aluminum substituting for indium together with added hydrogen near the amorphous Al2O3/amorphous In3GaZn2O8 interface, 2.3 Å into the a-In3GaZn2O8 from interface 1 by HSE (remark: one site in one model; one charge is only metastable; this method missed its lab check) → Et − Ev (+1/0), a-In3GaZn2O8 3.93 eV
interstitial H near the interface of amorphous HfO2 on amorphous In3GaZn2O8, 6.3 Å into the amorphous In3GaZn2O8 from interface 1, bonded to 1 O at charge +1, bonded to 2 In at charge -1 by HISS (remark: one site in one model; a metastable level in HSE06; its depth differs with its charge; the same calculation in HSE06 missed its lab check) → Et − Ev (0/-1), a-In3GaZn2O8 1.63 eV